First-principles data

Crystal	Theory	Double refraction at 589 nm (if that is longer than the direct-gap wavelength)	Refractive index at 589 nm (for photon energies below the direct gap)
orthorhombic Gd₂TiO₅	r2SCAN+U with independent particles and r2SCAN+U's gap, at 589 nm	0.022	2.18